Computed values

Formula  Space group  System  Functional  Remark  Result
clean GaAs(001)-c(4×4)β  -  reaction AsH3(g) → AsH2* + H* (dissociative adsorption) at the two atoms of one dimer (bare As and bare As), the dimer is the middle one of its block, 1.28 nm² cell  rev-vdW-DF2//r²SCAN+rVV10  not checked against measurements  E_ads of the unreacted molecule (negative = bound) -0.24 eV
amorphous indium-gallium oxide (1:5 In:Ga)  -  O atom (bonded to 2 In and 1 Ga; 3.62 Å from the defect) at interstitial H (charge +1; as a hydroxyl; nearest metals Ga at 2.4 Å, Ga at 2.5 Å, In at 2.7 Å, Ga at 2.8 Å and Ga at 3.0 Å)  LAK on r²SCAN geometries  such values missed their lab check; a learned potential made the glass  ¹⁷O C_Q 5.54 MHz
a-Al2O3 functionalized with OH at 7.2 groups/nm²  -  surface Al atom (bonded to 5 O, and to N of the adsorbate; 1.8 Å below the adsorbate-free surface's top heavy atom) beside intact adsorbed NMe3, adsorbate coverage of 0.90 per nm²  PBEsol ΔSCF on r²SCAN+rVV10 geometries  one small patch, and a learned potential made the glass; the surface is metastable, as it has a lower form; its calibration, in a metal, may not carry over  Al 2p3/2 XPS binding energy referred to the vacuum level of the surface before adsorption and calibrated to a single measured peak 79.48 eV
interstitial H2 molecule in 2:3:1 amorphous In-Ga-Zn oxide (ratio In:Ga:Zn)  -  averaged over sites lining the voids  DD-PBE0 + transition-state theory with r²SCAN prefactors  a learned potential made the glass; not checked against measurements  log10 of the per-second rate, lowest barrier, for H2 → metal-site H + hydroxyl at charge 0 and 100 °C 4.1; log10 of the per-second rate, lowest barrier, for H2 → metal-site H + hydroxyl at charge 0 and 250 °C 6.3; log10 of the per-second rate, lowest barrier, for H2 → metal-site H + hydroxyl at charge 0 and 400 °C 7.5
Mo(PhEt)2 adsorbed on Mo(110) precovered with 1.1 PhEt per nm²  -  1.75 nm² cell, PhEt: ethylbenzene  rev-vdW-DF2  this method missed its lab check on clean surfaces  adsorption energy ΔE_ads (exothermic negative) -1.79 eV; change in adsorbate binding energy from the clean surface (positive = weakened, negative = strengthened) 0.41 eV
anatase TiO2  I41/amd  Mg on Ti's site next to N on O's site, in its lowest form at each charge  DFT-r2SCAN  the pair may not be bound; not checked against measurements  relaxation volume in charge state -3 with the Fermi level at the valence band maximum 5.8 Å^3; relaxation volume ΔV_rel of the -3 charge state, Fermi energy at the conduction band edge 7.4 Å^3; slope of defect formation energy vs. (001) biaxial tensile strain, charge state -3, Fermi level at VBM -272 meV/%; strain derivative of the defect formation energy for uniaxial stress along [100] (tensile strain positive), charge state -3, E_F at the VBM, minimum over defect orientations -129 meV/%; maximum strain derivative of the defect formation energy over orientations, uniaxial tension along [100], charge state -3, Fermi level at the VBM -91 meV/%
cubic BN  #216  B-site Mg (MgB), charge state +1, 2 unpaired electrons, free-carrier scattering neglected, defect concentration 1 × 10²⁰ cm⁻³  HSE06 (partly with r²SCAN force constants) + T-matrix and Boltzmann transport  the same calculation in r2SCAN missed its lab check on dopants that give free carriers; the defect's scattering is probably a little low; leaves out scattering by the defect's spin or reorientation; rough, as its spin state depends on the k-points  relative reduction in κ_ph (300 K) 58 %; increase in thermal resistivity at 300 K 1.5 m K/kW
Ag substituting for one Pd atom at a depth of 2.3 Å in Pd(111)  -  -  rev-vdW-DF2  -  height of Ag relative to the top atomic plane of the clean surface -2.23 Å; off-site displacement of Ag 0.03 Å; r(Ag–nearest Pd) 2.77 Å; Bader charge of the silver atom 0.14 e; largest host-lattice atomic displacement u_max 0.04 Å
unimolecular decomposition of RhClBr(g) to RhBr(g) and Cl(g)  -  -  PBE0-D3(BJ)//ωB97X-D3(BJ)  not checked against measurements  dissociation energy at 0 K 3.15 eV
Ta  Im-3m  Al on Ta's site  DFT-r2SCAN  the same calculation in PBEsol missed its lab check  isotropic elastic dipole (positive for lattice expansion) -2.6 eV
InGaZnO4 in the amorphous phase  -  In atom (bonded to 5 O; 3.77 Å from the defect) at interstitial H (charge +1; as a hydroxyl; nearest metals In at 2.5 Å, Ga at 2.6 Å, Ga at 2.7 Å, Zn at 2.7 Å and In at 3.0 Å)  DFT-r2SCAN  not checked against measurements; a learned potential made the glass; without the cell's charged background, about 0.2 eV higher per unit of positive charge; with the core hole its sign may differ  initial-state In 1s core-level binding energy shift relative to the In average in the defect-free film 0.15 eV; initial-state chemical shift of the In 1s XPS binding energy from the same atom's defect-free value 0.21 eV
reaction Ru(Cp)* → Ru* + (Cp)* on Ru/Si-terminated CsCl-type RuSi(110)  -  -  rev-vdW-DF2  this method missed its lab check  activation energy (E_a) relative to the adsorbed reactant state 1.92 eV
cubic MgO  #225  interstitial B (B_{i})  DFT-HSE06  a lower state may be missing; the host's gap may be too narrow; this method missed its lab check  (0/3+) thermodynamic transition level above the valence band edge 4.61 eV; (0/3+) thermodynamic transition level below the conduction band edge 1.93 eV; (1-/0) thermodynamic transition level above the valence band edge 5.25 eV; (1-/0) thermodynamic transition level below the conduction band edge 1.29 eV
rutile TiO2 with 2 Sc for Ti and 1 O vacancy in 8 formula units  -  lowest arrangement found, (110) film at 0% biaxial strain, space group Imm2  DD-PBE0 on r²SCAN+rVV10 geometries  not checked against measurements; for one orientation of the dopants  theoretical band-gap energy 3.9 eV
transition state in the aqueous oxidation of the Si-Si bond of SiH3-SiH3 (a cluster model of silicon) by H2O2 with HCl  -  3 further explicit waters, etchant at 1 mol/L, its parts already together, one-step oxidation; at this point: 2 Si-O bonds form, Si-Si breaks, O-O breaks and H transfer  B3LYP-D4/C-PCM  -  r(Si–Si_leaving) 2.446 Å; modulus of the imaginary frequency ω_i 623 cm⁻¹; length of the forming Si–O bond 2.616 Å; entering group–reaction centre–leaving group angle 49 deg
α-cristobalite SiO2(101) with 4.9 single silanols per nm²  -  band of the symmetric N-C stretch of CH3 bonded to N (mixed with the rock of CH3 bonded to N; one mode per cell) at the reacting site after the step O-H* + Mo(NtBu)2(NMe2)2 → O-Mo(NtBu)2(NMe2)* + HNMe2, 1.6 nm² cell  rev-vdW-DF2  not checked against measurements; the product may have lower forms  infrared intensity per cell for polarization perpendicular to the surface 23 km/mol
amorphous Si3N4 with 4.3 NH2 and 4.3 NH per nm²  -  bis(ethylcyclopentadienyl)ruthenium adsorbed on a full inhibitor layer of CF3COOH (bound by CF3COOH + NH2* → C2O2F3* + NH3; 3.4 per nm²), less one molecule per cell,, 1.16 nm² cell  transition-state theory on r²SCAN+rVV10  not checked against measurements; one patch of a glass that a learned potential made; the slab has a lower form; with estimated vibrations  activation energy for molecular desorption from the Arrhenius equation at 250 °C 0.80 eV; log10 of the pre-exponential factor for molecular desorption in s⁻¹ at 250 °C 18.2; log10[k_des,mol (s⁻¹)] at 150 °C 8.7; log10[k_des,mol (s⁻¹)] at 250 °C 10.6; log10[k_des,mol (s⁻¹)] at 350 °C 11.8
wurtzite ZnO  P63mc  vacancy of O next to a vacancy of O, net spin 1 μB at charge +3 and 0 μB at charge +2  DFT-HSE06  one charge is never the lowest (negative U); the pair isn't bound at some charges; such energies were too low in their lab check  vertical transition energy for radiative electron capture, initial charge state +3 1.07 eV; vertical photoionization energy for hole emission from charge state +3 1.48 eV
otherwise H-passivated (11-20) surface of 4H-SiC  -  gain peak (mostly the Si-H stretch of SiH3 bonded to C; the lower in wavenumber of 2 such) in the infrared difference spectrum (after less before, reacting groups only, field normal to the surface, 20 cm-1 line width) of the step SiH4(g) → SiH3* + H* (at two bonded surface atoms (bare Si and bare C)), cell area 1.1 nm²  r²SCAN+rVV10  the product may have lower forms  wave number (harmonic) 2187 cm⁻¹
amorphous Ga-Zn oxide (Ga:Zn = 1:2)  -  O atom (bonded to 1 Ga and 2 Zn; to 2 Ga and 2 Zn without the defect; 3.70 Å from the defect) at interstitial H (charge -1; as a hydroxyl; nearest metals Ga at 2.3 Å, Zn at 2.3 Å, Zn at 2.4 Å, Zn at 2.6 Å and Zn at 2.7 Å)  DFT-r2SCAN  not checked against measurements; a learned potential made the glass; metals trap two of the electrons, and in HSE06 such forms are almost never as stable as charge +1; includes a lasting rearrangement of the glass; without the cell's charged background, about 0.2 eV higher per unit of positive charge; with the core hole its sign may differ  initial-state O 1s core-level binding energy shift relative to the O average in the defect-free film -0.29 eV; initial-state chemical shift of the O 1s XPS binding energy from the same atom's defect-free value -0.50 eV
F-transfer step from adsorbed CF2O to the Rh(211) surface, CF2O* → CFO* + F*  -  -  r²SCAN+rVV10//rev-vdW-DF2  not checked against measurements; the slab's lower magnetic state isn't used  surface reaction energy ΔE, each adsorbate in its own cell -1.05 eV
amorphous indium-zinc oxide (2:1 In:Zn)  -  In atom (bonded to 6 O; 3.77 Å from the defect) at interstitial H (charge -1; as H on metal; nearest metals In at 1.8 Å, In at 2.1 Å, In at 2.7 Å, Zn at 3.1 Å and Zn at 3.4 Å)  LAK on r²SCAN geometries  such values missed their lab check, which had only other elements; a learned potential made the glass; usually not the lowest form at this charge  ¹¹⁵In quadrupole coupling C_Q (eQV_zz/h) -218 MHz
aqueous [HfCl4(OH)2]²⁻  -  octahedral, singlet  B3LYP-D4/C-PCM with no outer waters  -  highest ν_harm 3840 cm⁻¹
amorphous gallium-zinc oxide (2:1 Ga:Zn)  -  O atom (bonded to 1 Ga and 2 Zn; to 1 Ga and 3 Zn without the defect; 2.98 Å from the defect) at interstitial H (charge -1; as a hydroxyl; nearest metals Zn at 2.4 Å, Zn at 2.5 Å, Zn at 2.6 Å, Zn at 2.8 Å and Ga at 2.8 Å)  LAK on r²SCAN geometries  such values missed their lab check; a learned potential made the glass; metals trap two of the electrons, and in HSE06 such forms are almost never as stable as charge +1; includes a lasting rearrangement of the glass  ¹⁷O C_Q 4.56 MHz
iPrOH adsorbed on Ge(100)-(2×1), with one H on each dimer atom  -  molecular adsorption, coverage 0.78 nm⁻²  r²SCAN+rVV10  -  adsorption-induced deformation energy of the surface 0.01 eV; deformation energy of the adsorbate 0.01 eV; interaction energy (E_int) of the distorted fragments, adsorbate and surface -0.39 eV; non-local van der Waals contribution to the adsorption energy -0.24 eV
gas-phase ion-pair formation e⁻ + Ru(OMe) → Ru⁺ + OCH3⁻ + e⁻  -  -  CCSD(T)//ωB97X-D3(BJ)  not checked against measurements; an atom's spin-orbit lowering may be too small  thermodynamic threshold energy at 0 K 8.46 eV
CdS  P63mc  Be on Cd's site at the I2 stacking fault on (0001), charge 0  DFT-r2SCAN  -  Q_Bader(Be), site nearest the fault plane 1.69 e; distance between beryllium and its closest atom, for Be on the site nearest the fault plane 2.179 Å; Q_Bader(Be), far from the fault 1.69 e; nearest-neighbor distance of Be far from the fault 2.187 Å; ΔV_rel at a site remote from the fault plane -27.9 Å^3
SiCl3N(CH3)2 on Co/Si-terminated CoSi2(110)  -  -  optB88-vdW//rev-vdW-DF2  the same calculation in rev-vdW-DF2 missed its lab check  adsorption energy ΔE_ads (exothermic negative) -0.85 eV; E_form relative to CH4, NH3, SiH4, HCl and H2 gases -2.07 eV
Σ57 (871)[-111] symmetric tilt grain boundary in bcc W  -  -  DFT-r2SCAN  -  minimum W-W internuclear distance 2.50 Å
bare Cu(111) surface  -  reaction RuO4 → RuO3* + O* at a full inhibitor layer of 3-hexyne (bound by hexyne → C6H9* + ½ H2; 2.7 per nm²), less one molecule per cell,, 1.48 nm² supercell  r²SCAN+rVV10  not checked against measurements  transition-state energy relative to the separated reactants -3.47 eV; E_TS − E_IS, with the adsorbed state as initial state (IS) 0.01 eV; change in transition-state energy on inhibition, inhibited minus uninhibited, most favourable site on each surface -0.66 eV; adsorbed-product state energy with respect to the isolated reactants -3.55 eV
tetragonal ScCu2  #139  -  DFT-r2SCAN  not checked against measurements  open-sheet share of the Fermi surface area 100 %
Hf(MeCp)2Me(OMe) adsorbed on bare Co(0001)  -  molecular adsorption, coverage 0.68 nm⁻²  r²SCAN+rVV10  at best metastable, as a reacted form is lower in r2SCAN+rVV10  d_min(C_ads-Co_surf) 2.23 Å; largest change in Hf–C bond distance upon adsorption 0.202 Å; largest change in Hf–O bond distance upon adsorption -0.023 Å; largest change in C–H bond distance upon adsorption 0.021 Å